Calculated properties

According to DFT (r2SCAN), Zn4RbAs3 (P4/mmm) has a vibrational free energy (50 K) of 22 meV/atom, a vibrational free energy (100 K) of 15 meV/atom, a vibrational free energy (200 K) of -12 meV/atom, a vibrational free energy (298 K) of -50 meV/atom, a vibrational free energy (600 K) of -211 meV/atom and a vibrational free energy (1000 K) of -484 meV/atom. According to DFT (r2SCAN), Fe2Co3 (I4/mmm) has a vibrational free energy (50 K) of 43 meV/atom, a vibrational free energy (100 K) of 41 meV/atom, a vibrational free energy (200 K) of 30 meV/atom, a vibrational free energy (298 K) of 10 meV/atom, a vibrational free energy (600 K) of -96 meV/atom and a vibrational free energy (1000 K) of -293 meV/atom. According to r2SCAN+U, 9R-NiCsF3 has a vibrational free energy (50 K) of 40 meV/atom, a vibrational free energy (100 K) of 37 meV/atom, a vibrational free energy (200 K) of 21 meV/atom, a vibrational free energy (298 K) of -5 meV/atom, a vibrational free energy (600 K) of -126 meV/atom and a vibrational free energy (1000 K) of -344 meV/atom. At the r2SCAN+rVV10 level, Ba3Sb2S7 (C2/c) shows a vibrational free energy (50 K) of 30 meV/atom, a vibrational free energy (100 K) of 25 meV/atom, a vibrational free energy (200 K) of 3 meV/atom, a vibrational free energy (298 K) of -30 meV/atom, a vibrational free energy (600 K) of -173 meV/atom and a vibrational free energy (1000 K) of -423 meV/atom. At the DFT (r2SCAN) level, Mg11Cu2O13 (C2/m) shows a vibrational free energy (50 K) of 71 meV/atom, a vibrational free energy (100 K) of 70 meV/atom, a vibrational free energy (200 K) of 65 meV/atom, a vibrational free energy (298 K) of 53 meV/atom, a vibrational free energy (600 K) of -19 meV/atom and a vibrational free energy (1000 K) of -170 meV/atom. At the r2SCAN+U level, K2Mn3(HPO3)4 (R-3m) shows a vibrational free energy (50 K) of 108 meV/atom, a vibrational free energy (100 K) of 107 meV/atom, a vibrational free energy (200 K) of 98 meV/atom, a vibrational free energy (298 K) of 82 meV/atom, a vibrational free energy (600 K) of 4 meV/atom and a vibrational free energy (1000 K) of -149 meV/atom. According to DFT (r2SCAN), hexagonal NdPO4 has a vibrational free energy (50 K) of 86 meV/atom, a vibrational free energy (100 K) of 85 meV/atom, a vibrational free energy (200 K) of 76 meV/atom, a vibrational free energy (298 K) of 60 meV/atom, a vibrational free energy (600 K) of -20 meV/atom and a vibrational free energy (1000 K) of -178 meV/atom. According to DFT (r2SCAN), trirutile-type MgBi2O6 has a vibrational free energy (50 K) of 64 meV/atom, a vibrational free energy (100 K) of 62 meV/atom, a vibrational free energy (200 K) of 53 meV/atom, a vibrational free energy (298 K) of 36 meV/atom, a vibrational free energy (600 K) of -53 meV/atom and a vibrational free energy (1000 K) of -226 meV/atom. According to DFT (r2SCAN), Nb2LiNaSe4 (P-3m1) has a vibrational free energy (50 K) of 36 meV/atom, a vibrational free energy (100 K) of 33 meV/atom, a vibrational free energy (200 K) of 18 meV/atom, a vibrational free energy (298 K) of -8 meV/atom, a vibrational free energy (600 K) of -130 meV/atom and a vibrational free energy (1000 K) of -350 meV/atom. According to DFT (r2SCAN), ScCoTe (F-43m) has a vibrational free energy (50 K) of 35 meV/atom, a vibrational free energy (100 K) of 32 meV/atom, a vibrational free energy (200 K) of 17 meV/atom, a vibrational free energy (298 K) of -9 meV/atom, a vibrational free energy (600 K) of -130 meV/atom and a vibrational free energy (1000 K) of -351 meV/atom. At the r2SCAN+U level, CrKO2 (R-3m) shows a vibrational free energy (50 K) of 64 meV/atom, a vibrational free energy (100 K) of 63 meV/atom, a vibrational free energy (200 K) of 55 meV/atom, a vibrational free energy (298 K) of 40 meV/atom, a vibrational free energy (600 K) of -43 meV/atom and a vibrational free energy (1000 K) of -209 meV/atom. According to r2SCAN+rVV10, Ca4Bi2Te (I-42d) has a vibrational free energy (50 K) of 21 meV/atom, a vibrational free energy (100 K) of 15 meV/atom, a vibrational free energy (200 K) of -11 meV/atom, a vibrational free energy (298 K) of -49 meV/atom, a vibrational free energy (600 K) of -210 meV/atom and a vibrational free energy (1000 K) of -482 meV/atom.